DFT results

## Na5Fe4O8 in P-4
r²SCAN results
net magnetic moment: 0.06 μB/atom

## MgCdFe4O8 in F-43m
PBEsol+DMFT at 600 K, paramagnetic results
largest instantaneous local moment along one axis by DMFT: 4.75 μB
paramagnet's largest lasting local moment along one axis by DMFT: 4.7 μB
gap of the paramagnet by DMFT: 4.1 eV

## Ca3As2 in P-3m1
r2SCAN+rVV10 results
density: 3.21 g/cm³
energy above competing phases: 22 meV/atom
cohesive energy: 3.91 eV/atom
measured: Ca3As2 (phase not stated): density = 3.031 g/cm³ (298 K)

## CsBaNb2S6 in P-3m1
GGA-PBEsol results
net magnetic moment: 0.00 μB/atom